Simulation summary

With HSE06 hybrid DFT, we obtain for BiMgCs (P4/nmm, #129) a calculated E_g^dir of 1.23 eV.